First-principles data

- the gas-phase dissociative ionization e⁻ + GeCl3(OAc) → GeCl2(OAc) + Cl⁺ + 2 e⁻: r2SCAN-D4//ωB97X-D3(BJ) (remark: not checked against measurements) thermochemical threshold energy at 0 K 16.68 eV
- polar orthorhombic (Pca21) HfO2 with Al on 6.25% of the cation sites and F on 3.12% of the anion sites, stress-free, one quasi-random Hf30Al2O62F2 cell: HSE06 (remark: not checked against measurements) lattice constant a 5.259 Å, lattice constant b 5.014 Å, lattice constant c 5.052 Å
- TaN (space group P-6m2, no. 187), silver substitutional on tantalum (Ag_{Ta}), element-rich limits at μi = μi(pure element) or where a vacancy formation energy reaches zero, other compounds neglected: PBEsol on r2SCAN geometries (remark: not checked against measurements) solution energy (Ta-rich, Ag from bulk Ag) 5.06 eV, solution energy (N-rich, Ag from bulk Ag) 2.39 eV
- gaseous Mn(MeCp)⁺, sextet, cation of: (methylcyclopentadienyl)manganese: ωB97X-D3(BJ) zero-point energy 3.056 eV
- reaction Ru(acac)2(CO)2* → Ru(acac)(CO)2* + acac* on Al-terminated RuAl(100), acac: acetylacetonate: r2SCAN+rVV10//rev-vdW-DF2 (remark: the same calculation in rev-vdW-DF2 missed its lab check) activation barrier from the adsorbed reactant 0.52 eV, energy of the transition state relative to the gas-phase reactant -3.37 eV
- GaAs (space group F-43m, no. 216), silicon at a substitutional gallium site at the extrinsic stacking fault on the (111) plane, charge state +1: HSE06 on r2SCAN geometries (VASP) (remark: not checked against measurements; uncertain by about 0.005 eV from the potential step across the fault) segregation energy (on the site nearest the fault plane, negative if bound, from the side of the polar fault on which the guest's energy is lower) -0.014 eV
- Mo (space group Im-3m, no. 229), one sulfur atom captured by a single vacancy, equilibrated vacancies, P_S2 = 1 bar, provided no compound phase forms: r2SCAN+rVV10 on rescaled r2SCAN geometries (remark: not checked against measurements) log10 of the solubility in S atoms per host atom (100 °C) -11.6, log10 of the solubility in S atoms per host atom (400 °C) -7.9, log10 of the solubility in S atoms per host atom (800 °C) -6.1
- hydroxylated (-111) face of monoclinic-phase ZrO2 bearing 4.5 bridging OH groups per square nanometer, N atom (in C9H24N3Zr; bonded to 2 C and Zr, and to Zr of the surface; one of 2 alike) of the adsorbed product of the step O-H* + Zr(NEtMe)4 → O-Zr(NEtMe)3* + HNEtMe, surface concentration Γ = 0.75 nm⁻²: r2SCAN+rVV10 (remark: the product may have lower forms) bond length N-C 1.47 Å, bond length N-Zr 2.18 Å, bond length N-Zr (to the surface) 2.55 Å, height above the adsorbate-free surface's top heavy atom 1.1 Å
- gaseous GaMe2(nPr), name: dimethyl(propyl)gallium: ωB97M-V//ωB97X-D3(BJ) change in the cation's energy on relaxing from the neutral's geometry -0.98 eV
- InGaZnO4 in the amorphous state, Zn atom (bonded to 4 O; 3.32 Å from the defect) at an O vacancy holding one H (charge -1; as H on metal; the missing O was bonded to 1 In, 1 Ga and 1 Zn; nearest metals Ga at 1.4 Å, In at 1.7 Å, Zn at 2.2 Å, Zn at 3.3 Å and In at 3.5 Å): LAK on r2SCAN geometries (remark: such values missed their lab check; a learned potential made the glass; metals trap two of the electrons, and in HSE06 such forms are almost never as stable as charge +1; the sign means little, as η is near 1) quadrupole coupling C_Q of ⁶⁷Zn -16.0 MHz
- rutile TiO2 with 2 Gd_Ti and 1 V_O per 12-f.u. cell, space group P1, lowest-energy configuration sampled, fully relaxed at zero pressure, a ≤ b in the parent rutile frame: PBEsol (remark: not checked against measurements; the rutile cell is partly reconstructed; the rutile cell can't hold a distortion that may lower it) lattice constant a 4.674 Å, lattice constant b 4.691 Å, lattice constant c 3.089 Å, volume per formula unit 33.73 Å³, largest deviation of a cell angle from 90° 5.0 degrees
- H-passivated Si(111) (one H per top-layer Si) after substitution of Br for H at 5.2 nm⁻², recoil ejection of SiBr from the surface, COM kick to SiBr along the outward normal, E_recoil = 16.42 eV, 3 Si-Si bonds to slab, group's Si at depth 2.23 Å from topmost atom, A_cell = 1.15 nm², T = 0 K, one run: r2SCAN molecular dynamics magnetic moment within the SiBr's atomic spheres (at 82.49 fs) 0.09 μB, magnetic moment within the SiBr's atomic spheres (at 95.69 fs) 0.02 μB